Calculated properties

r²SCAN ΔSCF with a full core hole gives the dimerized HO–Si(O)(O)–Si–CH3 surface strained by +0.5% a Si 2p XPS shift of the left-hand atom of 2.61 eV and a ΔBE(Si 2p, right atom) of 0.47 eV.